DFT results

the reaction MoH2(cyclo[C(CH2CH2)CHCHCHCH])(EtCp)* → MoH2(EtCp)* + cyclo[C(CH2CH2)CHCHCHCH]* on Mo(110) was studied in harmonic transition-state theory on r2SCAN+rVV10//rev-vdW-DF2 (remark: the same calculation in rev-vdW-DF2 missed its lab check on barriers), where its log10 of the forward rate constant in s⁻¹ (200 °C) equals 10.4, its log10 of the forward rate constant in s⁻¹ (300 °C) equals 10.9, its log10 of the forward rate constant in s⁻¹ (400 °C) equals 11.2 and its log10 of the backward rate constant in s⁻¹ (300 °C, per site at unit coverages) equals 5.8. Within harmonic transition-state theory on rev-vdW-DF2, the reaction OH* → H* + O* on Ru(0001) (remark: this method missed its lab check on barriers) is found to have a log10 of the forward rate constant in s⁻¹ (200 °C) of 4.6, a log10 of the forward rate constant in s⁻¹ (300 °C) of 6.1, a log10 of the forward rate constant in s⁻¹ (400 °C) of 7.1 and a log10 of the backward rate constant in s⁻¹ (300 °C, per site at unit coverages) of -0.7.